Calculated properties

CdZnMn$_2$O$_4$ in I$\bar{4}$, #82, temperature: 300, grain: 50; r2SCAN+U (remark: without scattering by spins); phonon thermal conductivity κ$_{ph}$ in the direction where it is highest, from the Boltzmann equation with r2SCAN+U at room temperature 9.57 W m-1 K-1; r2SCAN+U BTE mean phonon thermal conductivity at room temperature neglecting phonon-isotope scattering 8.94 W m-1 K-1; κ$_{ph}$,a (300 K, r2SCAN+U BTE) 9.57 W m-1 K-1; lattice thermal conductivity along the b axis at room temperature (BTE, r2SCAN+U) 9.57 W m-1 K-1; κ$_L$ along c at room temperature (r2SCAN+U, phonon BTE) 7.14 W m-1 K-1
Ag$_3$Cu$_8$AuO$_6$ in C2/m, #12, temperature: 300; r2SCAN+U; phonon thermal conductivity κ$_{ph}$ in the direction where it is highest, from the Boltzmann equation with r2SCAN+U at room temperature 1.86 W m-1 K-1; r2SCAN+U BTE mean phonon thermal conductivity at room temperature neglecting phonon-isotope scattering 1.58 W m-1 K-1; 4-phonon to total scattering rate ratio τ$_{4ph}$⁻¹/τ$_{tot}$⁻¹ for heat-carrying modes (phonon BTE, r2SCAN+U, 300 K) 22.2 %; mean free path at which the normalized cumulative κ$_{ph}$ reaches 0.5 at room temperature in r²SCAN+U BTE calculations 3.7 nm; κ$_{ph}$,a (300 K, r2SCAN+U BTE) 1.80 W m-1 K-1; lattice thermal conductivity along the b axis at room temperature (BTE, r2SCAN+U) 1.55 W m-1 K-1
AgCu$_3$O$_2$ in I4$_1$32, #214, temperature: 300; r2SCAN+U; phonon thermal conductivity κ$_{ph}$ in the direction where it is highest, from the Boltzmann equation with r2SCAN+U at room temperature 1.54 W m-1 K-1; r2SCAN+U BTE mean phonon thermal conductivity at room temperature neglecting phonon-isotope scattering 1.57 W m-1 K-1; 4-phonon to total scattering rate ratio τ$_{4ph}$⁻¹/τ$_{tot}$⁻¹ for heat-carrying modes (phonon BTE, r2SCAN+U, 300 K) 22.7 %; mean free path at which the normalized cumulative κ$_{ph}$ reaches 0.5 at room temperature in r²SCAN+U BTE calculations 3.6 nm; κ$_{ph}$,a (300 K, r2SCAN+U BTE) 1.54 W m-1 K-1; lattice thermal conductivity along the b axis at room temperature (BTE, r2SCAN+U) 1.54 W m-1 K-1
BeMnO$_2$ in I$\bar{4}$2d, #122, temperature: 300, grain: 20; r2SCAN+U (remark: without scattering by spins); phonon thermal conductivity κ$_{ph}$ in the direction where it is highest, from the Boltzmann equation with r2SCAN+U at room temperature 24.42 W m-1 K-1; r2SCAN+U BTE mean phonon thermal conductivity at room temperature neglecting phonon-isotope scattering 22.85 W m-1 K-1; κ$_{ph}$,a (300 K, r2SCAN+U BTE) 24.42 W m-1 K-1; lattice thermal conductivity along the b axis at room temperature (BTE, r2SCAN+U) 24.42 W m-1 K-1; κ$_L$ along c at room temperature (r2SCAN+U, phonon BTE) 19.66 W m-1 K-1
Cs$_4$CoTiO$_6$ in C2/m, #12, temperature: 300; r2SCAN+U (remark: without scattering by spins); phonon thermal conductivity κ$_{ph}$ in the direction where it is highest, from the Boltzmann equation with r2SCAN+U at room temperature 1.42 W m-1 K-1; r2SCAN+U BTE mean phonon thermal conductivity at room temperature neglecting phonon-isotope scattering 0.90 W m-1 K-1; κ$_{ph}$,a (300 K, r2SCAN+U BTE) 0.62 W m-1 K-1; lattice thermal conductivity along the b axis at room temperature (BTE, r2SCAN+U) 1.42 W m-1 K-1; κ$_L$ along c at room temperature (r2SCAN+U, phonon BTE) 0.67 W m-1 K-1
Cu$_2$Be$_5$SiO$_8$ in P2/m, #10, temperature: 300, grain: 20; r2SCAN+U; phonon thermal conductivity κ$_{ph}$ in the direction where it is highest, from the Boltzmann equation with r2SCAN+U at room temperature 14.21 W m-1 K-1; r2SCAN+U BTE mean phonon thermal conductivity at room temperature neglecting phonon-isotope scattering 13.43 W m-1 K-1; 4-phonon to total scattering rate ratio τ$_{4ph}$⁻¹/τ$_{tot}$⁻¹ for heat-carrying modes (phonon BTE, r2SCAN+U, 300 K) 18.7 %; mean free path at which the normalized cumulative κ$_{ph}$ reaches 0.5 at room temperature in r²SCAN+U BTE calculations 39.1 nm; κ$_{ph}$,a (300 K, r2SCAN+U BTE) 14.17 W m-1 K-1; lattice thermal conductivity along the b axis at room temperature (BTE, r2SCAN+U) 13.91 W m-1 K-1
InMoO$_3$ in R3c, #161, temperature: 300; r2SCAN+U (remark: without scattering by spins); phonon thermal conductivity κ$_{ph}$ in the direction where it is highest, from the Boltzmann equation with r2SCAN+U at room temperature 19.29 W m-1 K-1; r2SCAN+U BTE mean phonon thermal conductivity at room temperature neglecting phonon-isotope scattering 19.58 W m-1 K-1; κ$_{ph}$,a (300 K, r2SCAN+U BTE) 19.29 W m-1 K-1; lattice thermal conductivity along the b axis at room temperature (BTE, r2SCAN+U) 19.29 W m-1 K-1; κ$_L$ along c at room temperature (r2SCAN+U, phonon BTE) 19.21 W m-1 K-1
γ-Bi$_2$MoO$_6$, temperature: 300; r2SCAN+U; phonon thermal conductivity κ$_{ph}$ in the direction where it is highest, from the Boltzmann equation with r2SCAN+U at room temperature 1.97 W m-1 K-1; r2SCAN+U BTE mean phonon thermal conductivity at room temperature neglecting phonon-isotope scattering 1.65 W m-1 K-1; 4-phonon to total scattering rate ratio τ$_{4ph}$⁻¹/τ$_{tot}$⁻¹ for heat-carrying modes (phonon BTE, r2SCAN+U, 300 K) 12.7 %; mean free path at which the normalized cumulative κ$_{ph}$ reaches 0.5 at room temperature in r²SCAN+U BTE calculations 4.4 nm; κ$_{ph}$,a (300 K, r2SCAN+U BTE) 1.78 W m-1 K-1; lattice thermal conductivity along the b axis at room temperature (BTE, r2SCAN+U) 1.17 W m-1 K-1
scheelite-type PbWO4 in I41/a, temperature: 300; r2SCAN+U; phonon thermal conductivity κ$_{ph}$ in the direction where it is highest, from the Boltzmann equation with r2SCAN+U at room temperature 1.51 W m-1 K-1; r2SCAN+U BTE mean phonon thermal conductivity at room temperature neglecting phonon-isotope scattering 1.46 W m-1 K-1; 4-phonon to total scattering rate ratio τ$_{4ph}$⁻¹/τ$_{tot}$⁻¹ for heat-carrying modes (phonon BTE, r2SCAN+U, 300 K) 16.5 %; mean free path at which the normalized cumulative κ$_{ph}$ reaches 0.5 at room temperature in r²SCAN+U BTE calculations 3.8 nm; κ$_{ph}$,a (300 K, r2SCAN+U BTE) 1.51 W m-1 K-1; lattice thermal conductivity along the b axis at room temperature (BTE, r2SCAN+U) 1.51 W m-1 K-1
PtVO$_4$ in I4$_1$md, #109, temperature: 300; r2SCAN+U (remark: without scattering by spins); phonon thermal conductivity κ$_{ph}$ in the direction where it is highest, from the Boltzmann equation with r2SCAN+U at room temperature 34.49 W m-1 K-1; r2SCAN+U BTE mean phonon thermal conductivity at room temperature neglecting phonon-isotope scattering 26.64 W m-1 K-1; κ$_{ph}$,a (300 K, r2SCAN+U BTE) 22.56 W m-1 K-1; lattice thermal conductivity along the b axis at room temperature (BTE, r2SCAN+U) 22.56 W m-1 K-1; κ$_L$ along c at room temperature (r2SCAN+U, phonon BTE) 34.49 W m-1 K-1
VO in P6$_3$/mmc, #194, temperature: 300; r2SCAN+U (remark: without scattering by spins); phonon thermal conductivity κ$_{ph}$ in the direction where it is highest, from the Boltzmann equation with r2SCAN+U at room temperature 60.98 W m-1 K-1; r2SCAN+U BTE mean phonon thermal conductivity at room temperature neglecting phonon-isotope scattering 57.72 W m-1 K-1; κ$_{ph}$,a (300 K, r2SCAN+U BTE) 56.04 W m-1 K-1; lattice thermal conductivity along the b axis at room temperature (BTE, r2SCAN+U) 56.04 W m-1 K-1; κ$_L$ along c at room temperature (r2SCAN+U, phonon BTE) 60.98 W m-1 K-1
MoBO3 in R-3c, temperature: 300, grain: 20; r2SCAN+U (remark: without scattering by spins); phonon thermal conductivity κ$_{ph}$ in the direction where it is highest, from the Boltzmann equation with r2SCAN+U at room temperature 39.17 W m-1 K-1; r2SCAN+U BTE mean phonon thermal conductivity at room temperature neglecting phonon-isotope scattering 40.66 W m-1 K-1; κ$_{ph}$,a (300 K, r2SCAN+U BTE) 39.17 W m-1 K-1; lattice thermal conductivity along the b axis at room temperature (BTE, r2SCAN+U) 39.17 W m-1 K-1; κ$_L$ along c at room temperature (r2SCAN+U, phonon BTE) 34.44 W m-1 K-1
LaTiSbO6 in P6322, temperature: 300; r2SCAN+U; phonon thermal conductivity κ$_{ph}$ in the direction where it is highest, from the Boltzmann equation with r2SCAN+U at room temperature 7.09 W m-1 K-1; r2SCAN+U BTE mean phonon thermal conductivity at room temperature neglecting phonon-isotope scattering 6.99 W m-1 K-1; 4-phonon to total scattering rate ratio τ$_{4ph}$⁻¹/τ$_{tot}$⁻¹ for heat-carrying modes (phonon BTE, r2SCAN+U, 300 K) 3.6 %; mean free path at which the normalized cumulative κ$_{ph}$ reaches 0.5 at room temperature in r²SCAN+U BTE calculations 38.2 nm; κ$_{ph}$,a (300 K, r2SCAN+U BTE) 7.09 W m-1 K-1; lattice thermal conductivity along the b axis at room temperature (BTE, r2SCAN+U) 7.09 W m-1 K-1
MgNiPt$_2$O$_6$ in R3, #146, temperature: 300; r2SCAN+U (remark: without scattering by spins); phonon thermal conductivity κ$_{ph}$ in the direction where it is highest, from the Boltzmann equation with r2SCAN+U at room temperature 24.25 W m-1 K-1; r2SCAN+U BTE mean phonon thermal conductivity at room temperature neglecting phonon-isotope scattering 21.10 W m-1 K-1; κ$_{ph}$,a (300 K, r2SCAN+U BTE) 24.25 W m-1 K-1; lattice thermal conductivity along the b axis at room temperature (BTE, r2SCAN+U) 24.25 W m-1 K-1; κ$_L$ along c at room temperature (r2SCAN+U, phonon BTE) 14.10 W m-1 K-1
NiMn(BO$_3$)$_2$ in R$\bar{3}$, #148, temperature: 300; r2SCAN+U (remark: without scattering by spins); phonon thermal conductivity κ$_{ph}$ in the direction where it is highest, from the Boltzmann equation with r2SCAN+U at room temperature 27.08 W m-1 K-1; r2SCAN+U BTE mean phonon thermal conductivity at room temperature neglecting phonon-isotope scattering 25.03 W m-1 K-1; κ$_{ph}$,a (300 K, r2SCAN+U BTE) 27.08 W m-1 K-1; lattice thermal conductivity along the b axis at room temperature (BTE, r2SCAN+U) 27.08 W m-1 K-1; κ$_L$ along c at room temperature (r2SCAN+U, phonon BTE) 19.22 W m-1 K-1
Rh$_2$WO$_6$ in P4$_2$/mnm, #136, temperature: 300; r2SCAN+U; phonon thermal conductivity κ$_{ph}$ in the direction where it is highest, from the Boltzmann equation with r2SCAN+U at room temperature 19.88 W m-1 K-1; r2SCAN+U BTE mean phonon thermal conductivity at room temperature neglecting phonon-isotope scattering 18.12 W m-1 K-1; 4-phonon to total scattering rate ratio τ$_{4ph}$⁻¹/τ$_{tot}$⁻¹ for heat-carrying modes (phonon BTE, r2SCAN+U, 300 K) 4.0 %; mean free path at which the normalized cumulative κ$_{ph}$ reaches 0.5 at room temperature in r²SCAN+U BTE calculations 66.1 nm; κ$_{ph}$,a (300 K, r2SCAN+U BTE) 19.88 W m-1 K-1; lattice thermal conductivity along the b axis at room temperature (BTE, r2SCAN+U) 19.88 W m-1 K-1
K$_2$Cu$_3$(SeO$_3$)$_4$ in P$\bar{1}$, #2, temperature: 300; r2SCAN+U (remark: without scattering by spins); phonon thermal conductivity κ$_{ph}$ in the direction where it is highest, from the Boltzmann equation with r2SCAN+U at room temperature 1.65 W m-1 K-1; r2SCAN+U BTE mean phonon thermal conductivity at room temperature neglecting phonon-isotope scattering 1.04 W m-1 K-1; κ$_{ph}$,a (300 K, r2SCAN+U BTE) 1.65 W m-1 K-1; lattice thermal conductivity along the b axis at room temperature (BTE, r2SCAN+U) 0.64 W m-1 K-1; κ$_L$ along c at room temperature (r2SCAN+U, phonon BTE) 0.92 W m-1 K-1
V$_2$WO$_8$ in P2$_1$/c, #14, temperature: 300; r2SCAN+U; phonon thermal conductivity κ$_{ph}$ in the direction where it is highest, from the Boltzmann equation with r2SCAN+U at room temperature 2.45 W m-1 K-1; r2SCAN+U BTE mean phonon thermal conductivity at room temperature neglecting phonon-isotope scattering 2.11 W m-1 K-1; 4-phonon to total scattering rate ratio τ$_{4ph}$⁻¹/τ$_{tot}$⁻¹ for heat-carrying modes (phonon BTE, r2SCAN+U, 300 K) 12.7 %; mean free path at which the normalized cumulative κ$_{ph}$ reaches 0.5 at room temperature in r²SCAN+U BTE calculations 10.9 nm; κ$_{ph}$,a (300 K, r2SCAN+U BTE) 2.14 W m-1 K-1; lattice thermal conductivity along the b axis at room temperature (BTE, r2SCAN+U) 2.34 W m-1 K-1
Ni$_9$O$_{14}$ in C2/m, #12, temperature: 300; r2SCAN+U (remark: without scattering by spins); phonon thermal conductivity κ$_{ph}$ in the direction where it is highest, from the Boltzmann equation with r2SCAN+U at room temperature 47.64 W m-1 K-1; r2SCAN+U BTE mean phonon thermal conductivity at room temperature neglecting phonon-isotope scattering 25.85 W m-1 K-1; κ$_{ph}$,a (300 K, r2SCAN+U BTE) 15.29 W m-1 K-1; lattice thermal conductivity along the b axis at room temperature (BTE, r2SCAN+U) 47.64 W m-1 K-1; κ$_L$ along c at room temperature (r2SCAN+U, phonon BTE) 8.97 W m-1 K-1
Li$_2$VO$_2$Cl in C2/m, #12, temperature: 300; r2SCAN+U (remark: without scattering by spins); phonon thermal conductivity κ$_{ph}$ in the direction where it is highest, from the Boltzmann equation with r2SCAN+U at room temperature 5.09 W m-1 K-1; r2SCAN+U BTE mean phonon thermal conductivity at room temperature neglecting phonon-isotope scattering 4.36 W m-1 K-1; κ$_{ph}$,a (300 K, r2SCAN+U BTE) 4.89 W m-1 K-1; lattice thermal conductivity along the b axis at room temperature (BTE, r2SCAN+U) 5.09 W m-1 K-1; κ$_L$ along c at room temperature (r2SCAN+U, phonon BTE) 3.01 W m-1 K-1
Ti$_3$GeO$_8$ in P$\bar{4}$m2, #115, temperature: 300; r2SCAN+U; phonon thermal conductivity κ$_{ph}$ in the direction where it is highest, from the Boltzmann equation with r2SCAN+U at room temperature 13.80 W m-1 K-1; r2SCAN+U BTE mean phonon thermal conductivity at room temperature neglecting phonon-isotope scattering 11.39 W m-1 K-1; 4-phonon to total scattering rate ratio τ$_{4ph}$⁻¹/τ$_{tot}$⁻¹ for heat-carrying modes (phonon BTE, r2SCAN+U, 300 K) 8.9 %; mean free path at which the normalized cumulative κ$_{ph}$ reaches 0.5 at room temperature in r²SCAN+U BTE calculations 24.1 nm; κ$_{ph}$,a (300 K, r2SCAN+U BTE) 13.80 W m-1 K-1; lattice thermal conductivity along the b axis at room temperature (BTE, r2SCAN+U) 13.80 W m-1 K-1
Cu2SiO4 in I41/amd, temperature: 300; r2SCAN+U (remark: without scattering by spins); phonon thermal conductivity κ$_{ph}$ in the direction where it is highest, from the Boltzmann equation with r2SCAN+U at room temperature 26.19 W m-1 K-1; r2SCAN+U BTE mean phonon thermal conductivity at room temperature neglecting phonon-isotope scattering 19.75 W m-1 K-1; κ$_{ph}$,a (300 K, r2SCAN+U BTE) 26.19 W m-1 K-1; lattice thermal conductivity along the b axis at room temperature (BTE, r2SCAN+U) 26.19 W m-1 K-1; κ$_L$ along c at room temperature (r2SCAN+U, phonon BTE) 5.83 W m-1 K-1
MoO(OH) in Pmn2$_1$, #31, temperature: 300; r2SCAN+U (remark: without scattering by spins); phonon thermal conductivity κ$_{ph}$ in the direction where it is highest, from the Boltzmann equation with r2SCAN+U at room temperature 38.48 W m-1 K-1; r2SCAN+U BTE mean phonon thermal conductivity at room temperature neglecting phonon-isotope scattering 39.65 W m-1 K-1; κ$_{ph}$,a (300 K, r2SCAN+U BTE) 36.04 W m-1 K-1; lattice thermal conductivity along the b axis at room temperature (BTE, r2SCAN+U) 34.38 W m-1 K-1; κ$_L$ along c at room temperature (r2SCAN+U, phonon BTE) 38.48 W m-1 K-1
TiSn2O4 in P42/mbc, temperature: 300; r2SCAN+U; phonon thermal conductivity κ$_{ph}$ in the direction where it is highest, from the Boltzmann equation with r2SCAN+U at room temperature 6.58 W m-1 K-1; r2SCAN+U BTE mean phonon thermal conductivity at room temperature neglecting phonon-isotope scattering 4.06 W m-1 K-1; 4-phonon to total scattering rate ratio τ$_{4ph}$⁻¹/τ$_{tot}$⁻¹ for heat-carrying modes (phonon BTE, r2SCAN+U, 300 K) 10.5 %; mean free path at which the normalized cumulative κ$_{ph}$ reaches 0.5 at room temperature in r²SCAN+U BTE calculations 35.8 nm; κ$_{ph}$,a (300 K, r2SCAN+U BTE) 2.72 W m-1 K-1; lattice thermal conductivity along the b axis at room temperature (BTE, r2SCAN+U) 2.72 W m-1 K-1